r2SCAN+rVV10 predicts that the reaction Ge2H6(g) → GeH3* + GeH3* (dissociative adsorption; GeH3 goes to the Ge atom and GeH3 to the Si atom) at the two atoms of one dimer (bare Ge and bare Si) on otherwise H-covered Ge(001)-2×1 (2.56 nm² cell) (remark: this method missed its lab check on barriers) has a surface reaction barrier from the adsorbed reactant, E_act of 0.80 eV, a TS energy vs. separated reactants of 0.20 eV and an overall barrier height, largest energy difference between any state and a later, higher one of 0.80 eV.